Compound & Case & Functional & Remark & Result \\
\hline
bare Cu(111) slab & reaction Ru(chd)(CO)3 → Ru(chd)(CO)2* + CO* (Ru(chd)(CO)3 = tricarbonyl(1,3-cyclohexadiene)ruthenium) at a full inhibitor layer of pyridine (bound by pyridine → C5H4N* + ½ H2; 4.7 per nm²), less one molecule per cell,, 1.48 nm² cell & optB88-vdW//r2SCAN+rVV10 & not checked against measurements; an unconfirmed saddle; the inhibitors move aside, over an unknown barrier & apparent activation energy relative to the separated reactants 1.11 eV; energy barrier with respect to the adsorbed state 1.96 eV; inhibitor-induced shift in transition-state energy (inhibited minus uninhibited surface, each at its best site) 1.59 eV \\
hydroxylated rutile-type SnO$_2$(110) with 4.7 μ1-OH and 4.7 μ2-OH per nm² & reaction Ru(tmm)(CO)3 → Ru(tmm)(CO)2* + CO (Ru(tmm)(CO)3 = tricarbonyl(trimethylenemethane)ruthenium) at a full inhibitor layer of (dimethylamino)trimethylsilane (bound by SiMe3(NMe2) + H* → SiC3H9* + C2H7N; 2.3 per nm²), 1.29 nm² cell & optB88-vdW//r2SCAN+rVV10 & not checked against measurements; from a constrained structure, not a true saddle; sensitive to the slab's thickness & apparent activation energy relative to the separated reactants 3.74 eV; energy barrier with respect to the adsorbed state 4.26 eV; inhibitor-induced shift in transition-state energy (inhibited minus uninhibited surface, each at its best site) 2.86 eV \\
bare TiN(100) & reaction Mo(CO)6 → Mo(CO)5* + CO* at a full inhibitor layer of (dimethylamino)dimethyl(octyl)silane (bound by SiMe2(nOct)(NMe2) → SiC12H28N* + ½ H2; 1.1 per nm²), 1.78 nm² cell & rev-vdW-DF2//r2SCAN+rVV10 & not checked against measurements; from a constrained structure, not a true saddle & apparent activation energy relative to the separated reactants -0.48 eV; energy barrier with respect to the adsorbed state 0.24 eV; inhibitor-induced shift in transition-state energy (inhibited minus uninhibited surface, each at its best site) 0.10 eV \\
bare Ru(0001) slab & reaction RuO4 → RuO3* + O* at a full inhibitor layer of (dimethylamino)dimethyl(octyl)silane (bound by SiMe2(nOct)(NMe2) → SiC12H28N* + ½ H2; 1.9 per nm²), 1.57 nm² cell & r2SCAN+rVV10 & not checked against measurements; an unconfirmed saddle & apparent activation energy relative to the separated reactants -5.38 eV; inhibitor-induced shift in transition-state energy (inhibited minus uninhibited surface, each at its best site) -0.11 eV \\
a-HfO$_2$ (6.7 OH/nm²) & reaction O-H* + Hf(NMe2)4 → O-Hf(NMe2)3* + HNMe2 (Hf(NMe2)4 = tetrakis(dimethylamido)hafnium) at a full inhibitor layer of pyrrole (bound by pyrrole + OH* → C4H4N* + H2O; 3.3 per nm²), less one molecule per cell,, 1.19 nm² cell & r2SCAN+rVV10 & not checked against measurements; one patch of a glass that a learned potential made; the top may be a constrained point on the way into the layer & apparent activation energy relative to the separated reactants -0.99 eV; energy barrier with respect to the adsorbed state 0.21 eV; inhibitor-induced shift in transition-state energy (inhibited minus uninhibited surface, each at its best site) 1.07 eV \\
β-Si3N4(0001) with 6.0 OH and 6.0 NH per nm², carrying the product of O-H* + Ru(EtCp)(dmpd) → O-Ru(EtCp)* + Hdmpd & reaction Ru(EtCp)* + H2 → RuH(EtCp)* + H* (with that H on an atom that held the fragment), 1.50 nm² cell & r2SCAN+rVV10 & not checked against measurements; the reference surface relaxed to a lower form; the slab has a lower form & apparent activation energy relative to the separated reactants 0.69 eV; ΔE, separated reactants → adsorbed products 0.02 eV \\
hydroxylated (0001) face of hexagonal La$_2$O$_3$ at an areal OH density of 10.0 nm⁻² & reaction Ru(tmm)(CO)3 → Ru(tmm)(CO)2* + CO (Ru(tmm)(CO)3 = tricarbonyl(trimethylenemethane)ruthenium), 1.20 nm² cell & ωB97M-V//r2SCAN+rVV10 & r2SCAN+rVV10 missed its lab check on barriers; a lower path may exist; other bonds change too; the slab has a lower form; the surface has many forms, and lower ones may exist & apparent activation energy relative to the separated reactants 0.80 eV \\
amorphous SiO2 with 4.1 OH per nm² & reaction O-[C3H9Si]* + SiH2I2 → O-SiH2I* + [C3H9Si]I at a full inhibitor layer of (dimethylamino)trimethylsilane (bound by SiMe3(NMe2) + H* → SiC3H9* + C2H7N; 2.8 per nm²), less one molecule per cell,, 1.45 nm² cell & ωB97M-V//r2SCAN+rVV10 & not checked against measurements; one patch of a glass that a learned potential made; the slab has a lower form & apparent activation energy relative to the separated reactants 1.74 eV; energy barrier with respect to the adsorbed state 2.34 eV; ΔE, separated reactants → adsorbed products -0.34 eV; overall energy change of reaction from isolated reactants to isolated products 0.02 eV \\
bare W(110) slab & reaction MoO2(acac)2 → MoO(acac)2* + O* (MoO2(acac)2 = bis(acetylacetonato)dioxomolybdenum) at a full inhibitor layer of acetylacetone (enol) (bound by Hacac → C5H7O2* + ½ H2; 2.7 per nm²), 1.48 nm² cell & r2SCAN+rVV10 & not checked against measurements; from a constrained structure, not a true saddle; other bonds change too; the inhibitors move aside, over an unknown barrier; the top may be a constrained point on the way into the layer & apparent activation energy relative to the separated reactants -0.06 eV; inhibitor-induced shift in transition-state energy (inhibited minus uninhibited surface, each at its best site) 6.20 eV \\
wurtzite CoO(0001) with 5.7 bridging OH per nm² (a model of cobalt's native oxide) & reaction Ru(tmm)(CO)3 → C7H5O3Ru* + H* (by C-H scission, and then H2O leaves to the gas; Ru(tmm)(CO)3 = tricarbonyl(trimethylenemethane)ruthenium) at a full inhibitor layer of (dimethylamino)trimethylsilane (bound by SiMe3(NMe2) + H* → SiC3H9* + C2H7N; 2.8 per nm²), 1.40 nm² cell & HSE06-D3(BJ)//r2SCAN+rVV10 & not checked against measurements; an unconfirmed saddle & apparent activation energy relative to the separated reactants 2.64 eV; energy barrier with respect to the adsorbed state 3.06 eV; inhibitor-induced shift in transition-state energy (inhibited minus uninhibited surface, each at its best site) 2.38 eV \\
Mo(110)-(2×1)-O (0.5 ML, threefold hollow sites) & reaction [C6H6N]* + MoO2Cl2 → Cl* + [C6H6N]MoO2Cl at a full inhibitor layer of aniline (bound by aniline → C6H6N* + ½ H2; 3.9 per nm²), 1.82 nm² cell & optB88-vdW//r2SCAN+rVV10 & not checked against measurements; from a constrained structure, not a true saddle & apparent activation energy relative to the separated reactants 0.86 eV; energy barrier with respect to the adsorbed state 1.48 eV \\
OH-terminated a-WO$_3$ (4.1 OH/nm²) as a model for tungsten native oxide & reaction C6H11* + H2 → C6H12 + H* at a full inhibitor layer of 3-hexyne (bound by hexyne + H* → C6H11*; 2.7 per nm²), 1.46 nm² cell & ωB97M-V//r2SCAN+rVV10 & r2SCAN+rVV10 missed its lab check on layers' densities and losses; an approximate top, which may be no true saddle; one patch of a glass that a learned potential made & apparent activation energy relative to the separated reactants 2.58 eV \\
bare Co(0001) slab & reaction Ru(EtCp)2 → Ru(EtCp)* + EtCp* (Ru(EtCp)2 = bis(ethylcyclopentadienyl)ruthenium) at a full inhibitor layer of butylphosphonic acid (bound by BuPO3H2 → PC4H10O3* + ½ H2; 5.4 per nm²), 1.47 nm² cell & r2SCAN+rVV10 & not checked against measurements; a surface atom is drawn up, over an unknown barrier; the top may be a constrained point on the way into the layer & apparent activation energy relative to the separated reactants 4.37 eV; inhibitor-induced shift in transition-state energy (inhibited minus uninhibited surface, each at its best site) 4.99 eV \\
a-Al$_2$O$_3$ (7.2 OH/nm²) & reaction MoCl5 → MoCl4* + Cl* at a full inhibitor layer of octylphosphonic acid (bound by OctPO3H2 → OctPO3H2*; 4.5 per nm²), less one molecule per cell,, 1.11 nm² cell & rev-vdW-DF2//r2SCAN+rVV10 & not checked against measurements; an unconfirmed saddle; one patch of a glass that a learned potential made; the reference layer relaxed to a lower form; the slab has a lower form & apparent activation energy relative to the separated reactants 1.04 eV; energy barrier with respect to the adsorbed state 1.96 eV; inhibitor-induced shift in transition-state energy (inhibited minus uninhibited surface, each at its best site) 2.45 eV \\
a-TiO$_2$ (4.1 OH/nm²) & reaction [C5H7O2]* + TiCl4 → Cl* + [C5H7O2]TiCl3* at a full inhibitor layer of acetylacetone (enol) (bound by Hacac + OH* → C5H7O2* + H2O; 2.0 per nm²), less one molecule per cell,, 1.46 nm² cell & HSE06-D3(BJ)//r2SCAN+rVV10 & not checked against measurements; from a constrained structure, not a true saddle; one patch of a glass that a learned potential made & apparent activation energy relative to the separated reactants -0.54 eV; energy barrier with respect to the adsorbed state 0.68 eV \\
bare Pt(111) & reaction Ru(acac)3 → Ru(acac)2* + acac* (Ru(acac)3 = tris(acetylacetonato)ruthenium), 1.67 nm² cell & RPBE//r2SCAN+rVV10 & r2SCAN+rVV10 missed its lab check on barriers; a higher saddle may lie on the way; its electronic state is in doubt; the saddle may be that of another motion & apparent activation energy relative to the separated reactants 2.84 eV \\
hydroxylated (0001) surface of wurtzite ZnO with 5.6 bridging OH groups per nm² & reaction [C4H9S]* + MoO2Cl2 → Cl* + [C4H9S]MoO2Cl at a full inhibitor layer of butanethiol (bound by BuSH + OH* → C4H9S* + H2O; 5.5 per nm²), less one molecule per cell,, 1.44 nm² cell & r2SCAN+rVV10 & not checked against measurements; from a constrained structure, not a true saddle; the polar slab has an unscreened field; the top may be a constrained point on the way into the layer & apparent activation energy relative to the separated reactants 0.28 eV \\